Calculations on Cr2 Pd1 Te6 in P-31m, No. 162 (P = 2 GPa) with MS-B86bl yield a V/N of 24.3 Å^3/atom.